DFT results

HSE06 predicts that a titanium atom occupying a hafnium lattice site paired with an oxygen vacancy in monoclinic HfO2 (charge -2, spin 1, on the O site with 4 Hf at a mean 2.20 Å, about C1 symmetry, nucleus: Hf with 7 O at 2.08 to 2.27 Å, 3.39 Å from the atom with the most spin) (remark: hardly checked against measurements for such a metal; the isotropic part lacks core polarization) has a ¹⁷⁷Hf principal hyperfine coupling constant (smallest in magnitude) of 4.62 MHz, a principal component of A(¹⁷⁷Hf) with the second-largest magnitude of 4.89 MHz and a largest-magnitude principal value of the ¹⁷⁷Hf hyperfine tensor of 5.07 MHz.

HSE06 gives Cu on Hf's site in HfZrO4 (Pc) (polar orthorhombic phase, Hf and Zr in alternate (001) planes, charge +1, spin 2, about C1 symmetry, nucleus: Hf with 7 O at 2.09 to 2.21 Å, 3.82 Å from the atom with the most spin) (remark: hardly checked against measurements for such a metal; this charge is never the stable one; a lower, rearranged state exists; the isotropic part lacks core polarization) a ¹⁷⁷Hf principal hyperfine coupling constant (smallest in magnitude) of -4.93 MHz, a principal component of A(¹⁷⁷Hf) with the second-largest magnitude of -5.17 MHz and a largest-magnitude principal value of the ¹⁷⁷Hf hyperfine tensor of -5.37 MHz.

HSE06 gives a silicon vacancy in zircon-type HfSiO4 (charge -1, spin 1/2, about C1 symmetry, nucleus: Hf with 8 O at 1.97 to 2.40 Å, 3.2 Å from the atom with the most spin) (remark: the isotropic part lacks core polarization) a ¹⁷⁷Hf principal hyperfine coupling constant (smallest in magnitude) of -5.01 MHz, a principal component of A(¹⁷⁷Hf) with the second-largest magnitude of -5.14 MHz and a largest-magnitude principal value of the ¹⁷⁷Hf hyperfine tensor of -5.72 MHz.